| Formula | Case | Theory | Remark | Vibrational frequency of Ar in the fixed host (lowest of three modes) [cm⁻¹] | Vibrational frequency of Ar in the fixed host (middle of three modes) [cm⁻¹] | Vibrational frequency of Ar in the fixed host (highest of three modes) [cm⁻¹] |
|---|---|---|---|---|---|---|
| an extra Ar atom in amorphous Ta4N5 | in one cell, at the most stable site, with nearby atoms Ta 2.57, N 2.67, N 2.90, N 2.92, N 2.93, Ta 2.94, Ta 3.15, Ta 3.21, Ta 3.23 Å away | r2SCAN meta-GGA | a most stable site has a host atom moved to another place, and a lower one may have been missed; a learned potential made the glass | 166 | 206 | 252 |